Calculations on an F atom (in a molecule with no bond to the surface; bonded to Br; accepting 2 H bonds from O; one of 2 alike) of intact adsorbed BrF3 on α-cristobalite SiO2(101) with 4.9 single silanols per nm² (coverage 0.61 per nm²) with HSE06 ΔSCF on r2SCAN+rVV10 geometries (remark: its lab check passed, but had no case like this) yield a core-level F 1s binding energy (from the vacuum level of the adsorbate-free surface, calibrated to one measured line) of 690.64 eV.

Calculations on cubic RhAl (Pm-3m, cubic) ((110)[1-11] shear loading, all other σij = 0) with r²SCAN yield a shortest Rh-Rh distance (among the unstrained crystal's neighbours, at the highest stress) of 2.77 Å, a longest Rh-Rh distance (among the unstrained crystal's neighbours, at the highest stress) of 3.48 Å, a shortest Al-Al distance (among the unstrained crystal's neighbours, at the highest stress) of 2.77 Å, a longest Al-Al distance (among the unstrained crystal's neighbours, at the highest stress) of 3.48 Å, a shortest Rh-Al distance (among the unstrained crystal's neighbours, at the highest stress) of 2.54 Å and a longest Rh-Al distance (among the unstrained crystal's neighbours, at the highest stress) of 2.84 Å.

Calculations on Ta(NMe2)5 adsorbed on hydroxylated wurtzite ZnO(0001), with 5.6 bridging OH per nm² (coverage 0.92 per nm², intact) with r2SCAN+rVV10 (remark: the slab has an unscreened polarization field; a bond of the surface opens) yield a net Bader charge on the adsorbate of -0.02 e and a vacuum level shift on adsorption of 0.93 eV.

With RPBE ΔSCF on r2SCAN+rVV10 geometries, we obtain for a C atom (bonded to 2 F, and to 2 Cu of the surface) of intact adsorbed CF2 on adsorbate-free Cu (111) facet (coverage = 1.14/nm2) (remark: not checked against measurements) a core-level C 1s binding-energy shift (relative to C bonded to 2 F in gaseous CF2, after adding the adsorbate-free surface's work function) of -6.91 eV.

With r2SCAN-D4//ωB97X-D3(BJ), we obtain for gaseous MnCp(CO)(N2) (name: carbonyl(cyclopentadienyl)(dinitrogen)manganese) (remark: not checked against measurements) an anion vertical detachment energy of 1.28 eV.

With HISS + transition-state theory with a kT/h prefactor, we obtain for near-interface regular oxygen atom, a-Al2O3 on a-In3GaZn2O8 (2.0 Å into the amorphous Al2O3 from interface 1, total charge +1, reaction: O-H → H on another O, sought towards the channel's middle) (remark: one path at one site in one model; not checked against measurements) a log10 of the zero-point-corrected forward rate per second (at 125 °C) of -1.3, a log10 of the zero-point-corrected forward rate per second (at 400 °C) of 4.7, a log10 of the zero-point-corrected reverse rate per second (at 125 °C) of -6.2 and a log10 of the zero-point-corrected reverse rate per second (at 400 °C) of 1.9.

Calculations on a tantalum interstitial (Ta_{i}) in α-Al2O3 (overall spin moment 1 μB when the defect charge is +4, 0 μB when it is +3) with r²SCAN (remark: the same atoms are lower as another defect; an unsure charge correction; this method missed its lab check) yield a transition level above valence band (+4/+3) of 2.85 eV and a transition level below conduction band (+4/+3) of 4.30 eV.

With r2SCAN+rVV10, we obtain for wurtzite AlN with Ga on 8.33% of the cation sites and La on 8.33% of the cation sites (stress-free, one quasi-random Al40Ga4La4N48 cell, uniform polarization reversal through the layered hexagonal structure) a mean travel of the anions relative to the cations of 1.206 Å and an effective charge of an anion over its travel of -2.96 e.

With PBEsol on r2SCAN geometries, we obtain for a neutral vacancy on the niobium sublattice (VNb) in hexagonal NbSi2 (P6_222, hexagonal) (remark: not checked against measurements) a formation energy (against bulk Nb) of 3.84 eV.

Calculations on tetragonal (P42/nmc) ZrO2:Pr with Pr at a cation-site fraction of 12.5% and compensating V_O at an O-site fraction of 3.12% (σ = 0, single SQS configuration, Zr28Pr4O62) with r2SCAN+rVV10 yield a volume per cation site of 34.48 Å³.

Calculations on the encounter complex in the gas-phase protolytic reaction of Ta(CH3O)5 with HCl yielding Ta(CH3O)4Cl and CH3OH (singlet spin state) with PBE0-D3(BJ)//ωB97X-D3(BJ) (remark: not checked against measurements) yield an enthalpy at 298 K relative to the separated reactants of -31.5 kJ/mol.

Calculations on a Zn atom (bonded to 4 O; 3.57 Å from the defect) at an O vacancy holding two H (charge 0; as two H on metals; the missing O was bonded to 1 In and 3 Zn; nearest metals Zn at 1.8 Å, In at 1.8 Å, Zn at 2.2 Å, Zn at 2.7 Å and In at 3.2 Å) in amorphous InZnO_x (In/Zn = 1/2) with r²SCAN (remark: such values missed their lab check; a learned potential made the glass) yield a quadrupole coupling C_Q of ⁶⁷Zn of 26.7 MHz and a field-gradient asymmetry η of 0.57.

Calculations on interstitial H (charge -1; 3.7 Å into the amorphous HfO2 from the SiO2/HfO2 interface nearest the channel's lower face; nearest its centre are H at 0.0 Å, Hf at 2.0 Å and Hf at 2.1 Å) in a stack of HfO2/SiO2 gate stack on Si(110) with PBEsol on HSE06 geometries (remark: atoms' shifts narrowly missed their lab check; one small model of the interface; includes a wider rearrangement of the stack) yield an initial-state O 1s binding-energy shift caused by the defect (one atom 3.4 Å from the defect's centre) of 0.05 eV, an initial-state O 1s binding-energy shift caused by the defect (one atom 3.7 Å from the defect's centre, the lower in value of 2 sorts there) of -0.06 eV, an initial-state O 1s binding-energy shift caused by the defect (one atom 3.7 Å from the defect's centre, the higher in value of 2 sorts there) of 0.00 eV and an initial-state Hf 4f binding-energy shift caused by the defect (one atom 3.9 Å from the defect's centre) of 0.03 eV.

With ωB97X-D3(BJ), we obtain for the encounter complex in the gas-phase protolytic reaction of Ta(OH)F4 with H2O yielding Ta(OH)2F3 and HF (singlet spin state) an entropy at 298 K and 1 bar relative to the separated reactants of -138.2 J/(mol K) and a total Hirshfeld charge on the first reactant's atoms of -0.26 e.

With HISS, we obtain for the F_O defect in amorphous InGaZnO4 with a low mass density of 4.75 g cm⁻³ (parent site O, CN = 3: Ga (1.82 Å), In (2.15 Å), In (2.16 Å)) (remark: a learned potential made the glass; not checked against measurements; one site in one model) a Fermi level, counted upwards from the conduction band minimum, at which the ion takes two electrons and parts into a neutral O vacancy and a distant ion (charge +1) of -0.14 eV.

With LAK on r2SCAN geometries, we obtain for MgZnO2:Sb (space group Pmc2₁) with Sb substituting 6.25% of Zn, [Sb_Zn] = 1.3×10²¹ cm⁻³ (ordered alloy, charge-neutral dopants repeated periodically, cell at the pristine-host r2SCAN lattice, dopant site symmetry m (Cs), spin-orbit omitted) (remark: not checked against measurements; another form is close in energy, and other methods may prefer it) a dopant scattering potential for electrons (rms matrix element times cell volume, between states 0.74 Å⁻¹ apart and 1.26 eV from the band edge) of 250 eV Å³.

Calculations on an ordered monolayer of the alkene C8H8 (Si-H* + R-CH=CH2 → Si-CH2CH2R*, R = phenyl) on H-terminated Si(110) (one H per surface Si atom) (2-molecule cell, 4.79 molecules/nm²) with rev-vdW-DF2 (remark: not checked against measurements) yield a reaction energy per molecule (from the uncoated surface and the gas, negative if favourable) of -1.58 eV and a reaction energy per area (from the uncoated surface and the gas, negative if favourable) of -7.6 eV/nm².

With r²SCAN, we obtain for C substituting for As at the Ga-core vacancy-type Frank partial dislocation in cubic GaAs (F-43m, cubic) (b = 1/3⟨111⟩, line direction ⟨110⟩, stacking fault on (111), lowest-energy core structure found, one defect per 16.0 Å of dislocation line) (remark: this method missed its lab check in Si; includes the potential of a charged line, which depends on the cell) a binding energy to the dislocation (positive if they attract, Fermi level 0.09 eV above the valence band) of 0.65 eV and a binding energy to the dislocation (positive if they attract, Fermi level 0.85 eV above the valence band) of 0.38 eV.

Calculations on the homogeneous gas reaction in which RuCl4 oxidatively adds H2O to afford RuH(OH)Cl4 with transition-state theory with Eckart tunneling on ωB97M-V//ωB97X-D3(BJ) (remark: this method missed its lab check on rates; a ground state's spin is unsure; spin-contaminated; needs a change of spin, so may be far slower; may be far slower at low pressure; a path in another spin may be far faster) yield a log10 of the reaction probability per collision (100 °C, triplet path, high-pressure limit) of -42.3, a log10 of the reaction probability per collision (200 °C, triplet path, high-pressure limit) of -34.0, a log10 of the reaction probability per collision (300 °C, triplet path, high-pressure limit) of -28.5 and a log10 of the reaction probability per collision (400 °C, triplet path, high-pressure limit) of -24.6.

With r2SCAN-D4//ωB97X-D3(BJ), we obtain for the gas-phase dissociative electron attachment e⁻ + ZrPh(OMe)3 → ZrPh(OMe)2⁻ + OCH3 (remark: not checked against measurements; a ground state's spin is unsure) a thermochemical threshold energy at 0 K of 4.40 eV.

With GGA-PBEsol, we obtain for the band of the rock of CH3 bonded to Al (the higher in wavenumber of 2 such; one mode per cell) at the reacting site after the step AlMe2(OiPr) → AlMe(OiPr)* + Me* on bare (0001)-oriented Ru (computational cell 1.0 nm² in area) (remark: not checked against measurements; the product may have lower forms) an infrared intensity (per cell, field normal to the surface) of 25 km/mol.

Calculations on an ordered monolayer of the amine C12H27N (R-NH2 → RNH2*, R = dodecyl) on bare hexagonal La2O3(0001) (2.99 molecules per nm², 2 per cell) with rev-vdW-DF2 (remark: not checked against measurements) yield a reaction energy per molecule (from the uncoated surface and the gas, negative if favourable) of -1.60 eV and a reaction energy per area (from the uncoated surface and the gas, negative if favourable) of -4.8 eV/nm².

With r²SCAN, we obtain for V migration by the interstitial mechanism in W2C (P-31m) (remark: not checked against measurements) a migration barrier (within the (001) plane) of 1.19 eV, a migration barrier (in all three dimensions) of 2.07 eV and a solution energy at the highest saddle (against bulk V) of 5.04 eV.

Calculations on interstitial Cu in GaAl3P4 (P-43m) (an ordered alloy) with r2SCAN with HSE06 band edges + a hydrogenic model with r2SCAN's band mass (remark: a lower state may be missing; less sure for a partly filled d or f shell) yield a transition level above valence band (+1/0) of 2.16 eV and a transition level below conduction band (+1/0) of 0.15 eV.

With r2SCAN-D4//ωB97X-D3(BJ), we obtain for the gas-phase dissociative ionization e⁻ + Ti(NMe2)3(O2CH) → Ti(NMe2)2(O2CH) + NMe2⁺ (rearranged) + 2 e⁻ (remark: not checked against measurements) a thermochemical threshold energy at 0 K of 9.02 eV.

Calculations on a Ga atom (bonded to 5 O; 2.61 Å from the defect) at interstitial H (charge -1; as H on metal; nearest metals Ga at 1.5 Å, Ga at 2.6 Å, Ga at 2.6 Å, In at 2.9 Å and Zn at 3.2 Å) in amorphous indium gallium zinc oxide with an atomic ratio of In:Ga:Zn = 1:4:1 with r²SCAN (remark: such values missed their lab check; a learned potential made the glass; usually not the lowest form at this charge; includes a lasting rearrangement of the glass) yield a quadrupole coupling C_Q of ⁷¹Ga of 20.2 MHz and a field-gradient asymmetry η of 0.24.

With RPBE on rescaled r2SCAN geometries, we obtain for migration of the carbon interstitial in hexagonal Ti5Si3 (P6_3/mcm, hexagonal) (remark: not checked against measurements; a lower path may have been missed) a migration barrier for diffusion along [001] (without zero-point energy) of 3.27 eV and a migration barrier for diffusion along [001] (with zero-point energy from r2SCAN) of 3.24 eV.

With HISS, we obtain for a substitutional tantalum impurity at the hafnium site neighboring a hydrogen interstitial (Ta_{Hf}–H_{i}) in monoclinic HfO2 (P2_1/c, monoclinic) (spin magnetic moments of 0 and 1 μB in charge states +2 and +1, respectively, metastable in charge state +1) (remark: one charge is never the lowest (negative U); the pair isn't bound at some charges; such barriers missed their lab check, and real ones can be far lower) a classical capture barrier from the configuration-coordinate curves (electron capture at charge +2) of 0.16 eV and a Marcus capture barrier (electron capture at charge +2) of 0.14 eV.

With PBEsol on rescaled r2SCAN geometries, we obtain for an argon interstitial (Ar_{i}) in orthorhombic RhSi (Pnma, orthorhombic) (energetically most favorable site, chemical potential taken from gaseous Ar) (remark: not checked against measurements; the small cell strains the interstitial, raising its energy) a solution energy (without zero-point energy) of 9.03 eV and a solution energy (with zero-point energy from r2SCAN) of 9.08 eV.

With r2SCAN on HSE06 geometries, we obtain for a substitutional tungsten impurity at the silicon site (WSi) in β-SiC (3C polytype, charge 0, spin 1, about Td symmetry, nucleus: C with 4 Si at 1.88 to 1.89 Å, 4.78 Å from the atom with the most spin, mean of 12 alike) (remark: in a test radical the isotropic part was over 25% off the all-electron value) an isotropic ¹³C hyperfine coupling a of 3.18 MHz and an axial ¹³C hyperfine coupling b (A∥ = a + 2b) of 0.30 MHz.

With HSE, we obtain for B on Si's site next to P on Si's site in Si2N2O (Cmc21) (charge -1, spin 1/2, about C1 symmetry, nucleus: P with 1 O at 1.65 Å and 3 N at 1.68 to 1.74 Å, part of the defect and with the most spin) (remark: this charge is never the stable one) a net spin on the atom (in its Voronoi cell) of 0.415 electrons, a net s spin on the atom (in its PAW sphere) of 0.072 electrons, a net p spin on the atom (in its PAW sphere) of 0.145 electrons and a net d spin on the atom (in its PAW sphere) of 0.069 electrons.

With HSE06 on r2SCAN geometries, we obtain for an O atom (bonded to 2 Ga and 1 Zn; 2.88 Å from the defect) at an O vacancy holding two H (charge 0; as two H on metals; the missing O was bonded to 1 In and 2 Ga; nearest metals In at 1.9 Å, Ga at 2.0 Å, Ga at 2.5 Å, Ga at 3.2 Å and Ga at 3.6 Å) in amorphous indium gallium zinc oxide with an atomic ratio of In:Ga:Zn = 2:3:1 (remark: such values missed their lab check; a learned potential made the glass; includes a lasting rearrangement of the glass) a quadrupole coupling C_Q of ¹⁷O of 5.41 MHz.